Computed values

Ti4MnGa3 in P4/mmm | r2SCAN meta-GGA | largest atomic moment 3.46 μB | magnetisation 0.03 T | size of the spin polarisation at Fermi level 39 % | lead of parallel spins over the best other order 15 meV per magnetic atom
orthorhombic Ti2GeWN6 in No. 33 | r2SCAN meta-GGA | energy of formation -0.89 eV per atom
rhombohedral In3BiTe6 in No. 160 | r2SCAN+rVV10 | volume 35.1 Å³ per atom
orthorhombic NiLaCa in No. 63 | r2SCAN meta-GGA | bulk modulus 31 GPa